DFT results

According to transition-state theory on PBE0-D3(BJ), the gas-phase reaction Li(OiPr) → Li(OH) + propene (remark: not checked against measurements) has a common logarithm of the unimolecular rate coefficient in the high-pressure limit (s⁻¹), 200 °C of -12.9, a common logarithm of the unimolecular rate coefficient in the high-pressure limit (s⁻¹), 300 °C of -8.3 and a common logarithm of the unimolecular rate coefficient in the high-pressure limit (s⁻¹), 400 °C of -5.0.
According to transition-state theory on PBE0-D3(BJ), the gas-phase reaction InMe2(NHtBu) → InMe2(NH2) + Me2C=CH2 (remark: not checked against measurements) has a common logarithm of the unimolecular rate coefficient in the high-pressure limit (s⁻¹), 200 °C of -15.6, a common logarithm of the unimolecular rate coefficient in the high-pressure limit (s⁻¹), 300 °C of -10.5 and a common logarithm of the unimolecular rate coefficient in the high-pressure limit (s⁻¹), 400 °C of -6.9.
At the transition-state theory on ωB97M-V//PBE0-D3(BJ) level, the gas-phase reaction SiH3(OiPr) → SiH2 + iPrOH (remark: not checked against measurements) shows a common logarithm of the unimolecular rate coefficient in the high-pressure limit (s⁻¹), 200 °C of -21.7, a common logarithm of the unimolecular rate coefficient in the high-pressure limit (s⁻¹), 300 °C of -15.5 and a common logarithm of the unimolecular rate coefficient in the high-pressure limit (s⁻¹), 400 °C of -11.2.
According to transition-state theory on PBE0-D3(BJ), the gas-phase reaction SnH3Et → SnH2 + C2H6 (remark: not checked against measurements) has a common logarithm of the unimolecular rate coefficient in the high-pressure limit (s⁻¹), 200 °C of -10.1, a common logarithm of the unimolecular rate coefficient in the high-pressure limit (s⁻¹), 300 °C of -5.9 and a common logarithm of the unimolecular rate coefficient in the high-pressure limit (s⁻¹), 400 °C of -3.0.
According to transition-state theory on CCSD(T)//PBE0-D3(BJ), the gas-phase reaction SiH3(OPh) → SiH2 + phenol (remark: not checked against measurements) has a common logarithm of the unimolecular rate coefficient in the high-pressure limit (s⁻¹), 200 °C of -22.8, a common logarithm of the unimolecular rate coefficient in the high-pressure limit (s⁻¹), 300 °C of -16.4 and a common logarithm of the unimolecular rate coefficient in the high-pressure limit (s⁻¹), 400 °C of -11.9.
According to transition-state theory on ωB97M(2)//PBE0-D3(BJ), the gas-phase reaction GeH3Cl → GeH2 + HCl (remark: not checked against measurements) has a common logarithm of the unimolecular rate coefficient in the high-pressure limit (s⁻¹), 200 °C of -12.1, a common logarithm of the unimolecular rate coefficient in the high-pressure limit (s⁻¹), 300 °C of -7.5 and a common logarithm of the unimolecular rate coefficient in the high-pressure limit (s⁻¹), 400 °C of -4.3.
According to transition-state theory on ωB97M-V//PBE0-D3(BJ), the gas-phase reaction ZnMe(NEt2) → ZnMe(NHEt) + C2H4 (remark: not checked against measurements) has a common logarithm of the unimolecular rate coefficient in the high-pressure limit (s⁻¹), 200 °C of -16.1, a common logarithm of the unimolecular rate coefficient in the high-pressure limit (s⁻¹), 300 °C of -10.9 and a common logarithm of the unimolecular rate coefficient in the high-pressure limit (s⁻¹), 400 °C of -7.2.
According to transition-state theory on ωB97M-V//PBE0-D3(BJ), the gas-phase reaction InH2(vinyl) → InH + C2H4 (remark: not checked against measurements) has a common logarithm of the unimolecular rate coefficient in the high-pressure limit (s⁻¹), 200 °C of -12.5, a common logarithm of the unimolecular rate coefficient in the high-pressure limit (s⁻¹), 300 °C of -8.0 and a common logarithm of the unimolecular rate coefficient in the high-pressure limit (s⁻¹), 400 °C of -4.8.